Q: What does SCAN give for Si?
A: The frequency of the q = 0 transverse optical mode is 523 cm⁻¹ and the ωLO(q → 0) is 523 cm⁻¹.
In the lab, it shows a zone-centre TO phonon of 521 cm⁻¹ (diamond, single crystal, unstressed, Raman) and a zone-centre LO phonon of 520 cm⁻¹ (single crystal, wafer substrate, Raman).